Computed values

1. gaseous Si(CF3)4, name: tetrakis(trifluoromethyl)silane: binary-encounter-Bethe (BEB) theory on G0W0 levels//ωB97X-D3(BJ) (remark: not checked against measurements) total electron-impact ionization cross section at 200 eV 19.9 Å², total electron-impact ionization cross section at 500 eV 13.3 Å², total electron-impact ionization cross section at 1000 eV 8.52 Å²